Formula	Symmetry	Case	Method	Remark	Result
RuRhCoAl3	P4mm	germanium replacing aluminum (Ge(Al)) (next to 4 Rh and 4 Ru), site fraction 1/12	PBEsol	-	average DOS within approximately ±0.4 eV of the Fermi level 0.377 states/eV per atom
Au2Cu2Sn	P4/mbm	neutral Au vacancy, 30-atom cell	AM05	-	average DOS within approximately ±0.4 eV of the Fermi level 0.281 states/eV per atom
MgPd2Cu	P4/mmm	-	PBEsol	-	average DOS within approximately ±0.4 eV of the Fermi level 0.307 states/eV per atom
PtCu3Zn4	Pmma	neutral zinc-on-platinum antisite (Zn(Pt)), simulation box of 32 atoms	HSE06	-	average DOS within approximately ±0.4 eV of the Fermi level 0.227 states/eV per atom
La3Rh9B2Ge	P-3m1	neutral boron self-interstitial (B(i)), simulation box of 30 atoms	r2SCAN+rVV10+SOC	-	average DOS within approximately ±0.4 eV of the Fermi level 0.341 states/eV per atom
ZrIrAs	Imm2	neutral Zr-on-As antisite, 24-atom cell	vdW-DF-cx	-	average DOS within approximately ±0.4 eV of the Fermi level 0.482 states/eV per atom
HfTi2Ga2	P4/mbm	mercury replacing gallium (Hg(Ga)), with 25% mercury	OFR2	-	average DOS within approximately ±0.4 eV of the Fermi level 1.042 states/eV per atom
Hf2Zn3In	Fmmm	neutral indium-on-hafnium antisite (In(Hf)) (next to 2 Hf, 2 In and 10 Zn), simulation box of 36 atoms	PBEsol	-	average DOS within approximately ±0.4 eV of the Fermi level 0.449 states/eV per atom
GeSi4C4Sn	Cm	neutral carbon-on-silicon antisite (C(Si)) (4-fold site), simulation box of 30 atoms	HSE12	doubtful: the cells may differ in a second way, such as a distortion that only some of them made, so their differences needn't come from the stated change	average DOS within approximately ±0.4 eV of the Fermi level 0.065 states/eV per atom
ScCu2Zn10	P-1	neutral Zn vacancy (12-fold site), 26-atom cell	HSE06	-	average DOS within approximately ±0.4 eV of the Fermi level 0.320 states/eV per atom
Ba2Zn6In	P-3m1	-	PBEsol	-	average DOS within approximately ±0.4 eV of the Fermi level 0.513 states/eV per atom; VRH shear modulus G 15.64 GPa; aggregate Young's modulus Y (VRH) 42.12 GPa; elastic constant C11 57.89 GPa; elastic constant C12 40.12 GPa; elastic constant C13 33.51 GPa
Zr2Ti3Ir	R-3m	tungsten replacing titanium (W(Ti)), site fraction 1/12	HSE06	-	average DOS within approximately ±0.4 eV of the Fermi level 0.873 states/eV per atom
L10 VIr	-	silver replacing iridium (Ag(Ir)), site fraction 1/16	r2SCAN	-	average DOS within approximately ±0.4 eV of the Fermi level 0.916 states/eV per atom
HfCo6As4	P-6m2	bismuth replacing arsenic (Bi(As)) (9-fold site), site fraction 1/12	LDA	-	average DOS within approximately ±0.4 eV of the Fermi level 0.759 states/eV per atom; M_tot per cell 0.010 μ_B; largest local spin magnetic moment μ_spin 0.002 μ_B
MnRh2Si	I4/mmm	-	r2SCAN	-	average DOS within approximately ±0.4 eV of the Fermi level 0.314 states/eV per atom; spin polarization near the Fermi level 1.65 %; largest local spin magnetic moment μ_spin 3.823 μ_B
MgLaZnIn2	I-4m2	-	r2SCAN	-	average DOS within approximately ±0.4 eV of the Fermi level 0.322 states/eV per atom
Ti3Pd4Al	Pmma	-	r2SCAN+rVV10	-	average DOS within approximately ±0.4 eV of the Fermi level 0.784 states/eV per atom; spin polarization near the Fermi level 22.89 %; largest local spin magnetic moment μ_spin 0.882 μ_B
V6Pd3NiAg2	C2/m	-	r2SCAN+rVV10	-	average DOS within approximately ±0.4 eV of the Fermi level 0.953 states/eV per atom; mixing enthalpy with respect to P4/mmm V2PdAg and P4/mmm V2PdNi 8.778 meV/atom
Si5C	P-4m2	germanium replacing carbon (Ge(C)), site fraction 1/8	PBEsol	-	average DOS within approximately ±0.4 eV of the Fermi level 0.068 states/eV per atom
La2Au4AgGa3	C222	Si substituting for Ga (4-fold site), 1 in 9	r2SCAN	-	average DOS within approximately ±0.4 eV of the Fermi level 0.501 states/eV per atom
TaW4MoN6	P3m1	As substituting for N (site 2 of 6), 1 in 24	PBEsol	-	average DOS within approximately ±0.4 eV of the Fermi level 0.575 states/eV per atom
IrPt2Al3	Fmmm	-	PBEsol	-	average DOS within approximately ±0.4 eV of the Fermi level 0.225 states/eV per atom
Pt7Cu	Fm-3m	-	optB88-vdW	-	average DOS within approximately ±0.4 eV of the Fermi level 1.170 states/eV per atom
RuRhAl12	Amm2	neutral vacancy on the rhodium sublattice (V(Rh)), simulation box of 56 atoms	r2SCAN	-	average DOS within approximately ±0.4 eV of the Fermi level 0.311 states/eV per atom
WC-type zirconium monotelluride	-	iodine replacing tellurium (I(Te)), site fraction 1/18	HSE06	-	average DOS within approximately ±0.4 eV of the Fermi level 0.266 states/eV per atom
La2Co2GeSi	P4mm	-	r2SCAN	-	average DOS within approximately ±0.4 eV of the Fermi level 0.667 states/eV per atom; spin polarization near the Fermi level 4.06 %; VRH shear modulus G 31.23 GPa; aggregate Young's modulus Y (VRH) 78.46 GPa; elastic constant C11 137.0 GPa; elastic constant C12 24.14 GPa
Sc6InS4	P21/m	-	HISS	-	average DOS within approximately ±0.4 eV of the Fermi level 0.405 states/eV per atom
Nb2MoAl9	C2/m	neutral Nb-on-Al antisite (site 3 of 5), 36-atom cell	HSEsol	-	average DOS within approximately ±0.4 eV of the Fermi level 0.260 states/eV per atom; spin polarization near the Fermi level 0.64 %; M_tot per cell 1.572 μ_B; largest local spin magnetic moment μ_spin 0.544 μ_B
ZrTaC2	R-3m	titanium replacing zirconium (Ti(Zr)), site fraction 1/8	PBEsol	-	average DOS within approximately ±0.4 eV of the Fermi level 0.272 states/eV per atom
NbFeIrNi	Pmmm	lithium replacing nickel (Li(Ni)), site fraction 1/8	r2SCAN	-	average DOS within approximately ±0.4 eV of the Fermi level 0.486 states/eV per atom; spin polarization near the Fermi level -37.37 %; M_tot per cell 13.82 μ_B; largest local spin magnetic moment μ_spin 2.472 μ_B
TaNb6C2N5	P-6m2	oxygen replacing nitrogen (O(N)) (site 1 of 3), with 20% oxygen	r2SCAN+D3(BJ)-ATM+SOC	-	average DOS within approximately ±0.4 eV of the Fermi level 0.240 states/eV per atom
A15 Ti3Au	-	-	r2SCAN+D3(BJ)+SOC	-	average DOS within approximately ±0.4 eV of the Fermi level 0.965 states/eV per atom